Simulation summary

Formula; Space group; Case; Functional; Remark; Result
KCdFBrCl; Pm; Pm order with 57% unlike pairs; LC-ωPBE; -; computed Eg 9.86 eV
TeSe3O; P1; +1.5% uniaxial strain along [010]; GGA-PBEsol; -; computed Eg^dir 1.191 eV
SnSb₃; Pmm2; -; GGA-PBEsol; doubtful: it relaxed to a cell whose proportions differ from the given one's by over 8%; average volume per atom 28.5 Å3/atom
Zr2VSSe5; P3m1; -; sX-LDA; -; magnetization M 0.12 μB per atom
TiWAl₁₀; P312; -; r²SCAN; -; "DOS within ~0.4 eV of EF 0.372 states/eV per atom; degree of spin polarisation around EF -22.21 %"
TaCo₂Al₅; I4/mmm; at 6 GPa; PET-OMAD-S (machine-learned potential); -; bulk modulus 167 GPa
Fe₆In₂N; P4/mmm; -; GGA-PBEsol; doubtful; crystal density 8.970 g/cm^3
Ga2AlSb2As; C2221; -; rev-vdW-DF2; -; average volume per atom 27.9 Å3/atom
Mg2Zn5O7; Imm2; Imm2 order with 43% unlike pairs; r²SCAN; -; E_rel (reference: Imm2 ordering, 29% unlike pairs) -2.059 meV per atom
GeC; P3m1; -; GFN1-xTB (tight binding); -; lowest zone-center optical phonon frequency (negative if imaginary) 87.41 cm-1
ordered Ca₃Sn₀.₅Si₀.₅O; P4/mmm; P4/mmm order with 67% unlike pairs; GGA-PBEsol; -; average volume per atom 21.1 Å3/atom
InAlS₂Se; Cmc2₁; +3% biaxial strain in the (010) plane; HSE06+D3; -; computed Eg 2.25 eV
Mg6Pt8ZnCd; Cmmm; -; r²SCAN; -; DOS within ~0.4 eV of EF 0.215 states/eV per atom
HfLi₄Zn; F-43m; -; r²SCAN; -; "unit-cell edge length a 7.262 Å; crystal density 4.712 g/cm^3; ⟨dNN⟩ 2.696 Å"
ordered Si₀.₅Ge₀.₅S₂; I-4; -1% biaxial strain in the (100) plane; HSE; -; "unit-cell edge length c 8.740 Å; crystal density 2.745 g/cm^3; ⟨dNN⟩ 2.141 Å; smallest first-neighbour distance of silicon 2.123 Å; longest center-to-vertex distance in the Si coordination polyhedron 2.126 Å; out-of-plane strain normal to (100) 0.458 %"
CaRh5; P6/mmm; -; r²SCAN; -; "crystal density 9.127 g/cm^3; ⟨dNN⟩ 2.680 Å; unit-cell edge length a 5.226 Å; unit-cell edge length c 4.266 Å; mean distance between the Rh site and its first-shell neighbors 2.613 Å"
Ba2Mn2Rh2As3P; C2; at 4.5 GPa; PBEsol+DMFT; -; "max. long-lived d moment (PM state) 1.092 Bohr magnetons; largest equal-time local magnetic moment of any d shell 2.297 Bohr magnetons; quasiparticle mass enhancement 1.919"
Th₂ZrO₆; P-3m1; -; MACE-MPA-0 (machine-learned potential); -; "polycrystalline shear modulus in the Voigt-Reuss-Hill approximation 87.69 GPa; VRH Young's modulus 230.6 GPa; elastic constant C11 306.9 GPa; elastic constant C12 143.1 GPa; elastic constant C13 165.6 GPa; elastic constant C33 303.3 GPa"
YbI2; Pnnm; -; SOGGA11-X; 4f levels left out; computed Eg 6.30 eV
Fe₃Pt₁₂Al; P4/mmm; +2.25% biaxial strain in the (001) plane, other dimensions held; MACE-MPA-0 (machine-learned potential); -; "strain energy Es 22.82 meV per atom; average in-plane stress (tensile positive) 10.14 GPa"
CsBrF6; R-3m; -; r²SCAN; -; bulk modulus 14 GPa
As₂O₃; R3m; -1% uniaxial strain along [1-100]; HSE06+D3; -; effective mass of electrons 0.41 m₀
Cr5Mo2; I4/mmm; -; r²SCAN; -; computed Eg 0.00 eV
ZrS₂; -; 2D form, on the lattice of SnS2; GGA-PBEsol; -; computed Eg^dir 1.617 eV
V₈CrMo₃; C2/m; +0.5% biaxial strain in the (100) plane; GGA-PBEsol; -; "DOS within ~0.4 eV of EF 1.162 states/eV per atom; strain energy Es 0.744 meV per atom; average in-plane stress (tensile positive) 1.400 GPa"
ordered K₀.₂₅Rb₀.₇₅LiTe; I4mm; -0.5% biaxial strain in the (001) plane; r²SCAN; -; computed Eg^dir 2.928 eV
ScLiO2; P63/mmc; -; DFT-LDA; -; directional harmonic mean hole mass ⟨1/mh*⟩⁻¹ 1.107 m₀
Ta₂WSi₃C₆; P3m1; -; LAK; -; E_form 0.00 eV atom⁻¹
Mg₂PdGaO₆; R3; -; SCAN; -; DOS within ~0.2 eV of EF 0.600 states/eV per atom
γ-MnS; P6₃mc; at 1 GPa; BLYP; not the ground state; magnetization M 2.49 μB per atom
LaCe₂Sn₃Bi₆; C2/m; +2% uniaxial strain along [010]; MACE-MPA-0 (machine-learned potential); -; "strain energy Es 0.541 meV per atom; tension-positive uniaxial stress 0.259 GPa"
CoNiPd₄; Amm2; -; GGA-PBEsol; -; "DOS within ~0.2 eV of EF 1.461 states/eV per atom; degree of spin polarisation around EF -77.07 %; largest local magnetic moment (spin contribution) 2.067 Bohr magnetons"